| Crystal | Symmetry | System | Method | Remark | Result | experiment |
|---|---|---|---|---|---|---|
| HfZr₂NbS₈ | C2/m | atomically thin sheet, 1-layer | DFT-LDA | - | formation energy -1.57 eV atom⁻¹ | - |
| M'-gadolinium tantalate | - | Cd at the Gd position (Cd(Gd)), 1 out of 4 | DD-r2SCANH | - | computed largest energy gap near the Fermi level 4.997 eV; computed gap between the highest occupied and lowest unoccupied levels 0.759 eV; net spin magnetic moment per cell 20 μB; maximum local spin moment 6.950 μB | - |
| ordered HfS₀.₅Te₁.₅ | C2/m | atomically thin sheet, N = 3 layers | HSE12 | doubtful | computed Eg (direct) 0.322 eV | - |
| NiAlGe(110) surface | F4̄3m | 3.9 Å thick film | r2SCAN+rVV10 | - | surface formation energy 1.63 J/m2 | - |
| Pd₃CuGa₂(101) surface | P4/mmm | 11.7 Å thick film | HSE06 hybrid DFT | - | WF 4.30 eV | - |
| MnCoSi₂ | C2/m | - | BEEF-vdW | - | volume 10.7 Å^3/atom | - |
| Ag₃AlGa₂S₆ | P31m | - | TPSS | doubtful: this method may have relaxed the cell to another structure than the given one | E_mix (ref. AgAlS₂ and AgGaS₂, both P3m1) 0.523 meV/atom | - |
| TaMoAs2 | P-3m1 | Ti substituting for Mo, 1 in 9 | SCAN+rVV10 | doubtful: it includes the strain energy of another functional's geometry | substitution energy -1.80 eV | - |
| Pt₄NiGa | Cmmm | - | PET-OMat-S (machine-learned potential) | - | formation energy -0.33 eV atom⁻¹ | - |
| La2Sn2O7 pyrochlore | - | Re substituting for Sn, 1 in 8 | MS1 | doubtful | computed largest energy gap near the Fermi level 1.865 eV | undoped La2Sn2O7 (pyrochlore, Fd-3m): band gap = 4.5 eV |
| Ta₄Ir₅Zn(101) surface | P4/mmm | 11.4 Å thick film | vdW-DF | - | WF 3.96 eV | - |
| Cs₂PdH₄ | P4₂/mnm | neutral H self-interstitial (Hᵢ), periodic cell with 28 atoms | r2SCAN meta-GGA | - | net spin magnetic moment per cell 1 μB; maximum local spin moment 0.336 μB | - |
| Ca₂Pt₄CuGe₃ | P4̄m2 | neutral Pt vacancy (V(Pt)) (site 3 of 3), relative to the pure elements, supercell of 30 atoms | r2SCAN meta-GGA | - | E_f 1.55 eV | - |
| TaW₂Mo(010) surface | Imm2 | 6.7 Å thick film | DFT (PBEsol) | - | computed energy gap 0.00 eV | - |
| imiterite (Ag₂HgS₂) | P2₁/c | (100) slab, 11.6 Å thick film | HSE06 hybrid DFT | - | computed energy gap 1.72 eV | - |
| PdAl₂ | Fm3̄m | Ag at the Pd position (Ag(Pd)), 1 out of 8 | TM | - | density of states within about 0.4 eV of the Fermi energy 0.392 states/eV per atom | - |
| Hf3O | P6322 | N substituting for O, 1 in 6 | HSE06 hybrid DFT | - | substitution energy 1.47 eV | - |
| Ni8Cu | I4/mmm | - | DFT (PBEsol) | - | density of states within about 0.2 eV of the Fermi energy 1.713 states/eV per atom; spin polarization around the Fermi energy -78.78 %; polycrystalline shear modulus in the Voigt-Reuss-Hill approximation 98.49 GPa; VRH-averaged elastic modulus E 257.6 GPa; second-order elastic constant C11 383.2 GPa; second-order elastic constant C12 103.3 GPa | - |
| GeI₂ (germanium diiodide) | P6₃mc | atomically thin sheet, 1-layer | r2SCAN+rVV10 | - | electron effective mass 0.24 m₀ | - |
| MnTe₂S₆ | C2/m | - | DFT-LDA | - | maximum local spin moment 3.113 μB | - |
| CuPS | Pnma | Te at the P position (Te(P)), 1 out of 8 | DFT-LDA | - | density of states within about 0.4 eV of the Fermi energy 0.168 states/eV per atom | - |
| Ba3Ag2Sn2 | C2/m | (010) surface, 12.4 Å film | HSE06 hybrid DFT | doubtful: it includes the strain energy of another functional's geometry | surface formation energy 0.58 J/m2 | - |
| As₂S₂Se | P2₁/c | atomically thin sheet, 1-layer | HSE06+D3 | - | electron affinity (EA) 3.26 eV | - |
| TiNbWN₃ | P3m1 | neutral antisite Nb on the W sublattice (Nb(W)), periodic cell with 24 atoms | LAK | - | density of states within about 0.4 eV of the Fermi energy 0.297 states/eV per atom | - |
| HfTiSn | P6̄2m | - | r2SCAN meta-GGA | - | density ρ 9.363 g/cm3; average nearest-neighbor distance ⟨dNN⟩ 2.815 angstrom; lattice parameter a 7.442 angstrom; c 3.828 angstrom; mean Hf–neighbor distance (11 nearest neighbors) 3.111 angstrom | - |
| ScRh₃(311) surface | Pm3̄m | 7.0 Å thick film | DFT (PBEsol) | - | surface formation energy 2.46 J/m2 | - |
| Hf₆C₃O₂ | C2/m | - | DFT-LDA | doubtful: it includes the strain energy of another functional's geometry | formation energy -1.74 eV atom⁻¹ | - |
| YFe₂O₄ | C2/m | neutral Y vacancy (V(Y)), periodic cell with 28 atoms | HISS | - | computed largest energy gap near the Fermi level 2.306 eV; computed gap between the highest occupied and lowest unoccupied levels 0.034 eV; net spin magnetic moment per cell 1 μB; maximum local spin moment 3.982 μB | - |
| Y₂Fe₂In | P2/m | - | r2SCAN meta-GGA | - | volume 20.7 Å^3/atom | - |
| ordered Al₀.₅Ga₀.₅ | R3̄m | neutral interstitial H (Hᵢ), 32-atom supercell under -1.5% (0001) biaxial strain ({111} of the parent cubic lattice) | MS-PBEl | - | density of states within about 0.4 eV of the Fermi energy 0.378 states/eV per atom | - |
| TaW₄N₅ | Cm | neutral interstitial O (Oᵢ), periodic cell with 30 atoms | DFT-LDA | - | density of states within about 0.4 eV of the Fermi energy 0.382 states/eV per atom | - |
| WCoPt | Imm2 | neutral antisite W on the Pt sublattice (W(Pt)), periodic cell with 27 atoms | vdW-DF2 | - | density of states within about 0.4 eV of the Fermi energy 0.880 states/eV per atom | - |